Within r²SCAN+rVV10, the reaction Si-N + NH3 → Si-NH2 + H-N of one molecule with one Si-N bond in Si52N56H16 supercell representing Si-rich amorphous SiN:H with 13 at% H (single representative site, initially r(Si–N) = 1.75 Å, 4 N on the attacked Si, 3 Si on the leaving N, angles to the bond 118°/127°, transition state) (remark: the glass is a bond-switching model; the attacked bond doesn't fully break; a higher saddle may lie on the way) is found to have a Bader charge of the attacked Si of 3.05 e, a Bader charge of the leaving N of -2.12 e, a Bader charge of the molecule's N of -1.46 e and a Bader charge of the transferred H of 0.50 e.
The reaction Si-N + HF → Si-F + H-N of one molecule with one Si-N bond in amorphous SiBCN with 8% H (modelled as Si28B24N54C8H10) (at one 1.8 Å bond picked for a low transition state, with the attacked Si bonded to 3 N and 1 C, and the leaving N to 3 Si at angles of 100° and 107° to the bond, at the transition state) was studied in r²SCAN+rVV10 (remark: the glass is a bond-switching model; the attacked bond doesn't fully break), where its Bader charge of the attacked Si equals 2.98 e, its Bader charge of the leaving N equals -2.10 e, its Bader charge of the molecule's F equals -0.82 e and its Bader charge of the transferred H equals 0.58 e.
The reaction Si-O + HF → Si-F + H-O of one molecule with one Si-O bond in p-OSG (SiCOH) with 2 CH3 per 3 Si (cell composition Si27C18O45H54) (before reaction, with the molecule sitting by one 1.62 Å bond taken as typical, where the attacked silicon bonds to 3 O and 1 C and the departing oxygen bridges 2 Si at 141°) was studied in r²SCAN+rVV10 (remark: the glass is a bond-switching model), where its Bader charge of the attacked Si equals 3.14 e, its Bader charge of the leaving O equals -1.63 e, its Bader charge of the molecule's F equals -0.80 e and its Bader charge of the transferred H equals 0.76 e.
The reaction Si-O + H2 → Si-H + H-O of one molecule with one Si-O bond in 7 at.% F-doped silica glass (SiOF) modeled as Si36F8O68 (one typical site, d(Si–O) = 1.62 Å, ∠Si–O–Si = 150°, attacked Si coordination 4 O, leaving O coordination 2 Si, molecule not yet present) was studied in r²SCAN+rVV10 (remark: the glass is a bond-switching model), where its Bader charge of the attacked Si equals 3.28 e and its Bader charge of the leaving O equals -1.64 e.
Within r²SCAN+rVV10, the reaction Si-O + NH3 → Si-NH2 + H-O of one molecule with one Si-O bond in amorphous SiOCN containing 11 atomic percent hydrogen (modeled as Si40O40N18C10H14) (at one 1.65 Å bond picked for a low transition state and for a low product, with the attacked Si bonded to 2 O and 2 N, and the leaving O to 2 Si at an angle of 134° to the bond, before the molecule comes) (remark: the glass is a bond-switching model) is found to have a Bader charge of the attacked Si of 3.18 e and a Bader charge of the leaving O of -1.63 e.
Within r²SCAN+rVV10, the reaction Si-O + H2O → Si-OH + H-O of one molecule with one Si-O bond in amorphous SiO_x (x = 1.75) in a supercell of composition Si40O70 (pre-reaction complex at a representative 1.63 Å Si–O bond, attacked Si coordinated by 4 O, leaving O by 2 Si at 139° to that bond) (remark: the glass is a bond-switching model) is found to have a Bader charge of the attacked Si of 3.26 e, a Bader charge of the leaving O of -1.63 e, a Bader charge of the molecule's O of -1.24 e and a Bader charge of the transferred H of 0.62 e.
Within r²SCAN+rVV10, the reaction Si-O + H2 → Si-H + H-O of one molecule with one Si-O bond in OSG network (SiCOH) of composition Si22C22O33H66 with as many CH3 groups as silicon atoms (TS, one site selected for a low TS, site geometry: d(Si–O) = 1.64 Å, ∠Si–O–Si = 137°, neighbors: 2 O + 2 C (attacked Si), 2 Si (leaving O)) (remark: the glass is a bond-switching model) is found to have a Bader charge of the attacked Si of 2.95 e, a Bader charge of the leaving O of -1.56 e, a Bader charge of the molecule's attacking H of -0.62 e and a Bader charge of the transferred H of 0.60 e.
Within r²SCAN+rVV10, the reaction Si-N + H2 → Si-H + H-N of one molecule with one Si-N bond in amorphous Si3N4 (at one 1.66 Å bond picked for a low transition state and for a low product, with the attacked Si bonded to 4 N, and the leaving N to 2 Si at an angle of 113° to the bond, before the molecule comes) (remark: a learned potential made the glass) is found to have a Bader charge of the attacked Si of 3.06 e and a Bader charge of the leaving N of -2.21 e.